## gas-phase dissociative electron attachment e⁻ + SeEtF → SeF⁻ + C2H5
PBE0-D3(BJ)//ωB97X-D3(BJ) results
remark: not checked against measurements
thermodynamic threshold energy at 0 K: 0.48 eV

## one N atom replacing one O atom in amorphous In-Ga-Zn oxide (In:Ga:Zn atomic ratio 2:1:1), on a fourfold-coordinated O site with In neighbors at 2.10, 2.17, 2.19 and 2.38 Å in the defect-free host
r²SCAN results
remark: a learned potential made the glass; not checked against measurements, and a related check on crystals missed; the RPA puts such levels lower in energy; one site in one model; includes a lasting rearrangement of the glass
trap depth Ec − Et (−/+): 0.85 eV

## SiH4 adsorbed on GaN(10-10), with one OH on each top Ga and one H on each top N, coverage 1.01 per nm², intact
r2SCAN+rVV10 results
minimum nonbonded Si(ads)···H(surf) distance: 2.88 Å
largest Si-H bond length change upon adsorption: 0.003 Å

## a-InGaZnO4 (6.9 OH/nm²), Ga atom (bonded to 3 Cl, and to O of the surface) of intact adsorbed GaCl3, surface coverage 0.86 nm⁻²
HSE06 ΔSCF on r2SCAN+rVV10 geometries results
remark: its lab check passed, but had no case like this; one small patch, and a learned potential made the glass; the surface is metastable, as it has a lower form; its calibration, in a metal, may not carry over; at best metastable, as a reacted form is lower
Ga 2p3/2 BE (vs. E_vac of the adsorbate-free surface, one-point calibration to experiment): 1123.85 eV

## gas-phase reaction BF3 + HCl → BClF2 + HF
PW6B95-D3(BJ)//ωB97X-D3(BJ) results
enthalpy of reaction at 298 K: 66.8 kJ mol⁻¹

## gaseous [V(vinyl)4]2
PBE0-D3(BJ) results
remark: a ground state's spin is unsure; a species has a lower, rearranged form
shortest center-to-ligand V-C distance: 1.938 Å
maximum V-C distance between the central atom and its ligands: 2.374 Å
IAO partial charge of the central V atom: 1.14 e
Q_Bader of the central V: 1.68 e
intramolecular distance between the two central atoms: 3.078 Å

## Si(001)/SiO2/HfO2 structure with lanthanum incorporated in the gate dielectric, model's 13 Si atoms bonded to four O in the amorphous SiO2 on the channel's upper face in a stack
PBEsol on HSE06 geometries results
remark: atoms' shifts narrowly missed their lab check; one small model of the interface; the frozen core made Si's shifts 12% too large in test molecules; includes this model's interface dipole
average initial-state binding-energy shift ΔEB of the Si 2p level from its mean in the silicon interior: 1.40 eV
lowest value of the initial-state Si 2p core-level shift (CLS) with the mean line inside the Si taken as zero: 0.55 eV
maximum initial-state Si 2p core-level shift relative to the mean line inside the Si: 1.95 eV

## gas-phase negative ion formation via e⁻ + Al(SiH3)Cl2 → Al(SiH3)Cl⁻ + Cl
B2GP-PLYP-D3(BJ)//ωB97X-D3(BJ) results
remark: not checked against measurements
thermodynamic threshold energy at 0 K: 3.16 eV

## Ir(111)-(2×2) with 0.25 ML of O in fcc sites, Ru atom (in C10H9Ru; bonded to 10 C) of the adsorbed product of the step RuCp2 → C10H9Ru* + H* (RuCp2 dissociates at a C-H bond of a ring), surface coverage 0.98 nm⁻²
r2SCAN on r2SCAN+rVV10 geometries results
remark: the product may have lower forms
Ru Bader charge (ground state): 0.59 e
Bader charge on Ru in the core-hole state, including the charge of the hole: 0.34 e
ΔN_Bader of the adsorbate (core-hole state minus ground state, overestimates charge transfer): 0.66

## the reaction CH2CCH2* → CH2C* + CH2* on Si-terminated tetragonal WSi2(112)
optB88-vdW//rev-vdW-DF2 results
remark: the same calculation in rev-vdW-DF2 missed its lab check; the surface itself rearranges
activation energy (Ea) relative to the adsorbed reactant state: 0.71 eV
Ea,app (from the gas-phase reactant): -1.24 eV

## silicon (111) surface, fully hydrogen-terminated with one H per top Si atom, after adsorbing 1.7 HF per nm², 1.15 nm² slab cell
HSE06//r2SCAN+rVV10 results
remark: a rebuilt layer, which a real surface needn't reach; r2SCAN+rVV10 missed its lab check on level shifts
valence band maximum of the slab relative to vacuum: -5.47 eV
conduction band edge position of the slab vs. vacuum: -3.67 eV

## reactant complex (RC) for the ligand-exchange reaction HfI4 + SiH3N(CH3)2 → Hf(N(CH3)2)I3 + SiH3I in the gas phase, calculated as a singlet
ωB97M-V//ωB97X-D3(BJ) results
remark: not checked against measurements
enthalpy at 298 K with respect to the infinitely separated reactants: -63.1 kJ mol⁻¹

## reaction Ti(CH3CH(CH3)O)2* + H* → Ti(CH3CH(CH3)O)* + CH3CH(CH3)OH* on Al-terminated Al3Ti(110)
harmonic transition-state theory on RPBE//rev-vdW-DF2 results
remark: the saddle is only one stage's, and another may be higher; DFT didn't follow the whole path
log10 of the forward rate coefficient in s⁻¹ per surface site at 200 °C, for unit coverages of the reactants: -7.6
log10 of the forward rate coefficient in s⁻¹ per surface site at 300 °C, for unit coverages of the reactants: -3.9
log10 of the forward rate coefficient in s⁻¹ per surface site at 400 °C, for unit coverages of the reactants: -1.4
log10 of the reverse rate coefficient in s⁻¹ per surface site at 300 °C, for unit coverages of the reacting species: 4.8

## Sb in place of one Ru atom 1.3 Å below the Al-terminated RuAl(100) surface
r2SCAN+rVV10 on rescaled rev-vdW-DF2 geometries results
remark: the same calculation in rev-vdW-DF2 missed its lab check on pure metals; metastable, as the impurity lies over 1 eV lower away from the site
energy change on replacing one ruthenium atom with antimony drawn from gaseous SbH3 less 3/2 H2, the removed atom going to solid ruthenium: 1.59 eV
energy of segregation from the corresponding site 4.3 Å deep to this site (negative if favorable): 1.44 eV

## the reaction cyclo[CCHCHCHCH]* → CHCHCHCCH* on Ru(10-11)
r2SCAN+rVV10//rev-vdW-DF2 results
remark: the same calculation in rev-vdW-DF2 missed its lab check
activation energy (Ea) relative to the adsorbed reactant state: 0.48 eV

## La-substituted m-phase HfO2 (P21/c) with a La cation fraction of 18.8% and a compensating O-vacancy fraction of 4.69%, stress-free, Hf26La6O61 SQS supercell, one configuration
r²SCAN results
remark: not checked against measurements
smallest of the three pseudocubic lattice parameters: 5.228 Å
intermediate axis length of the pseudocubic unit cell: 5.275 Å
longest pseudocubic lattice parameter: 5.368 Å